Crystal	Space group	Case	Method	Remark	E_f [eV]
Cd2SSe	I41/amd	neutral cadmium vacancy, 32 atoms per supercell, pure elements as reference	MS0	doubtful: it includes the strain energy of another functional's geometry	2.43